Computed values

## MgAg₂Cl₂Br₂ in Cmmm
DFT (PBEsol) results
remark: doubtful
harmonic average of the effective mass of holes over crystal directions: 0.538 m0

## Li₃PSe₄ (lithium tetraselenophosphate) in Pmn2₁, -1.6% equibiaxial strain in (010)
DFT (PBEsol) results
remark: doubtful
harmonic average of the effective mass of holes over crystal directions: 1.359 m0

## ordered Ge₀.₅Si₀.₅O₂ in P-42₁m, +1.6% equibiaxial strain in (001)
AM05 results
harmonic average of the effective mass of holes over crystal directions: 1.330 m0

## H₈N₂ClF in F-43m, at a pressure of 5 GPa
MS2 results
harmonic average of the effective mass of holes over crystal directions: 1.645 m0

## ZnPbMgSe₃ in P6₃mc, at a pressure of 6 GPa
vdW-DF-cx results
harmonic average of the effective mass of holes over crystal directions: 0.529 m0

## LiH3NBr in P21
DFT (PBEsol) results
harmonic average of the effective mass of holes over crystal directions: 1.393 m0

## PtBaP₆ in C2/m
r2SCAN meta-GGA results
harmonic average of the effective mass of holes over crystal directions: 0.295 m0
shear modulus (VRH average): 29.33 GPa
aggregate Young's modulus Y (VRH): 74.12 GPa
isotropic Poisson ratio (VRH): 0.264
polycrystalline longitudinal sound velocity: 4.398 km s⁻¹

## GeF₄ (germanium tetrafluoride) in C2/c, +3% equibiaxial strain in (010)
rVV10 results
remark: doubtful
harmonic average of the effective mass of holes over crystal directions: 9.332 m0

## ZrHfBa₂F₁₂ in C222, under biaxial strain of +1.5% in the (100) plane, other dimensions fixed
DFT (PBEsol) results
remark: doubtful
harmonic average of the effective mass of holes over crystal directions: 1.785 m0

## Ti₄CaSrO₁₀ in P1, -1% equibiaxial strain in (100)
DFT (PBEsol) results
remark: doubtful
harmonic average of the effective mass of holes over crystal directions: 3.189 m0

## In₂NaBr₃ in C2/c, C2 atomic arrangement with 56% mixed pairs
r2SCAN meta-GGA results
remark: doubtful
harmonic average of the effective mass of holes over crystal directions: 0.501 m0

## WMoSrS₆ in C2/m
r2SCAN meta-GGA results
remark: doubtful
harmonic average of the effective mass of holes over crystal directions: 0.723 m0

## HgAg₂SiSeTe₃ in Cm
mBJ results
remark: doubtful
harmonic average of the effective mass of holes over crystal directions: 0.656 m0

## K₂GeBr₆ in I4/m
r2SCAN meta-GGA results
remark: doubtful
harmonic average of the effective mass of holes over crystal directions: 1.401 m0

## AgTaO₃ (silver tantalate) in C2/m, at a pressure of 3 GPa
DFT (PBEsol) results
remark: doubtful
harmonic average of the effective mass of holes over crystal directions: 1.474 m0

## CaZn2O3 in I-4m2
r2SCAN meta-GGA results
remark: doubtful
harmonic average of the effective mass of holes over crystal directions: 2.014 m0

## B₆NP₅ in Pmm2, -3% equibiaxial strain in (001)
TASK results
harmonic average of the effective mass of holes over crystal directions: 0.288 m0
median of the energy distribution of optical transitions: 7.241 eV

## TiSn₂O₄ in P4₂/mbc, +3% equibiaxial strain in (001)
DFT (PBEsol) results
harmonic average of the effective mass of holes over crystal directions: 0.850 m0
E(ε) − E(0): 10.82 meV per atom
avg. in-plane stress (+ = tension): 3.881 GPa

## ordered Mg₀.₄Zn₀.₆S in Imm2
DFT (PBEsol) results
harmonic average of the effective mass of holes over crystal directions: 0.512 m0

## KHI₂ in R-3m
r2SCAN meta-GGA results
harmonic average of the effective mass of holes over crystal directions: 1.044 m0
elastic constant C11: 8.02 GPa
elastic constant C12: 6.24 GPa
elastic constant C13: 8.07 GPa
elastic constant C33: 20.17 GPa

## CuAgPb₂S₂F₂ in P-4m2
TASK results
harmonic average of the effective mass of holes over crystal directions: 1.071 m0
median of the energy distribution of optical transitions: 6.027 eV

## Ba₂AlNbO₆ (barium aluminum niobate) in Fm-3m, +2% equibiaxial strain in (111)
LAK results
remark: doubtful: the result may have an error that comes from the set-up or the analysis
harmonic average of the effective mass of holes over crystal directions: 1.333 m0

## Tl2NbSCl5 in I4mm
rMS-RPBEl results
remark: doubtful: it relaxed to a cell whose proportions differ from the given one's by over 8%
harmonic average of the effective mass of holes over crystal directions: 1.778 m0

## Li2CoCrO4 in C2/m
WC results
harmonic average of the effective mass of holes over crystal directions: 2.746 m0
maximum local spin moment: 2.474 Bohr magnetons